Computed values

When monoclinic EuV<sub>2</sub>O<sub>6</sub> (space group C2/m) is calculated with HSE06 hybrid DFT, the calculated smallest direct band-gap energy E<sub>g</sub>,dir is 0.25 eV.

We ran r2SCAN meta-GGA on monoclinic Sr<sub>6</sub>Pd<sub>3</sub>Au (space group P2<sub>1</sub>/m) and found that its Fermi-level density of states is 0.47 per eV per atom.

When monoclinic K3Pr2ErTe6 (space group C2/m) is calculated with r2SCAN+rVV10, the a-axis electron effective mass is 0.43 m0, the b-axis electron effective mass is 0.43 m0 and the conduction-band effective mass normal to the (001) plane is 0.73 m0.

We ran r2SCAN meta-GGA on hexagonal Mg<sub>4</sub>Ag<sub>5</sub> (space group P6<sub>3</sub>/mcm) and found that its worst-axis resistivity scaling figure of merit ρ<sub>0</sub> × λ is 14.0 ×10⁻¹⁶ Ω m².

When hexagonal Ta<sub>2</sub>SiC (space group P6<sub>3</sub>/mmc) is calculated with r2SCAN meta-GGA, the compression modulus is 237 GPa.

When β-Co2As2O7 (space group C2/m) is calculated with r2SCAN+U, the antiferromagnetic ordering temperature is 25 K, the magnetic transition temperature from mean-field theory (MFT) is 37 K, the paramagnetic Curie–Weiss temperature is -39 K, the spin-wave bandwidth is 6.4 meV, the speed of the fastest magnons is 2.7 km s⁻¹ and the magnon velocity (minimum) is 1.8 km s⁻¹.

We ran r2SCAN meta-GGA on AgZn(SO4)2 (space group C2/m) and found that its hull distance is 7 meV/atom, its atomization energy per atom is 4.03 eV atom⁻¹ and its crystal density is 4.13 g/cm³.

When KBiVBr6 (space group P-31c) is calculated with r2SCAN+U+rVV10, the electron effective mass in the ab plane is 7.7 m0 and the electron m* (∥ c) is 7.0 m0.

When NaLi2TlI4 (space group I-42m) is calculated with r2SCAN+rVV10 shifted to the HSE06 gap, the threshold energy for direct absorption of 1 per micrometer is 4.19 eV, the calculated absorption onset energy minus bandgap is 0.23 eV, the threshold energy for direct absorption of 10 per micrometer is 4.23 eV, the direct absorption coefficient at 589 nm is 0.00 per μm and the ideal solar cell efficiency η (thickness L = 0.5 μm, direct absorption) is 0.0 %.

We ran r2SCAN meta-GGA on La4RuPt2 (space group Pbam) and found that its La 5d electron count per atom (filled states) is 2.1, its band center ε_5d − E<sub>F</sub> of occupied La states is -2.22 eV, its La 4f electron count per atom (filled states) is 0.2, its band center ε_4f − E<sub>F</sub> of occupied La states is -2.21 eV, its Ru 4d electron count per atom (filled states) is 7.4 and its band center ε_4d − E<sub>F</sub> of occupied Ru states is -1.99 eV.

We ran r2SCAN meta-GGA on hexagonal Li<sub>10</sub>N<sub>3</sub>Cl (space group P-6m2) and found that its density-of-states mass of conduction electrons is 0.42 m0, its conduction band effective density of states N<sub>c</sub> at room temperature is 6.8e+18 cm⁻³, its CB1–CB2 separation is 1.39 eV, its hole mass is 2.7 m0, its hole DOS mass m<sub>dh</sub> is 3.6 m0 and its effective DOS N<sub>v</sub> (T = 300 K) is 1.7e+20 cm⁻³.

We ran r2SCAN meta-GGA on trigonal Fr<sub>2</sub>NaMnH<sub>6</sub> (space group P-3m1) and found that its Mn 3d electron count per atom (filled states) is 5.7, its centre of gravity of the occupied Mn 3d states with respect to the top of the valence band is -2.51 eV, its H 1s electron count per atom (filled states) is 1.4 and its centre of gravity of the occupied H 1s states with respect to the top of the valence band is -3.71 eV.